DFT results

compound; symmetry; method; remark; formation energy [eV/atom]
CsAgPtF₆; P312, trigonal; PET-MAD-S 1.6 (machine-learned potential); -; -1.9
Cs2MgSnTe4; I-42m; HSE06; -; -0.9
V₂PdAuNi₈; P-4m2, tetragonal; vdW-DF-cx; doubtful: it includes the strain energy of another functional's geometry; -0.1
Ca₂Sn₃O₈; C2/m, monoclinic; r2SCAN-L; -; -2.3
ordered Cs₃OCl₀.₅Br₀.₅; Cmmm, orthorhombic; MACE-MPA-0 (machine-learned potential); -; -1.4
UNCl; P4/nmm, tetragonal; MACE-MPA-0 (machine-learned potential); -; -1.7
Sc₆SnTe₄S; C2/m, monoclinic; OFR2; -; -1.3
NiAg₄Cu₃; C2/m, monoclinic; SevenNet-0 (machine-learned potential); -; 0.2